First-principles data

α-cristobalite SiO₂(101) slab bearing 4.9 single silanols (≡Si-OH) per square nanometer of surface, band of the O-H stretch of weakly hydrogen-bonded OH bonded to Mo and Si (one mode per cell) at the reacting site after the step O-MoOCl3* + H → O-MoOCl2* + HCl (earlier: MoOCl4 binds at O-H and loses Cl as HCl), 1.6 nm² supercell by rev-vdW-DF2 (remark: not checked against measurements; the product may have lower forms) => IIR per cell (E ⊥ surface) 0.6 km/mol